crystal, symmetry, case, functional, remark, total magnetization of the cell [Bohr magnetons], highest spin magnetic moment among all atomic sites [Bohr magnetons]
InTe, -, "Sb substituting for Te in a sheet, 1 in 18", r2SCAN+rVV10, -, 1, 0.206
monoclinic tantalum niobium oxide TaNbO5, "Pm, no. 6", "neutral native tantalum interstitial, periodic cell with 28 atoms", DFT (LDA), "doubtful: the moment doesn't fit the electron count, so bands are partly filled on this k-mesh", 0.850, 0.116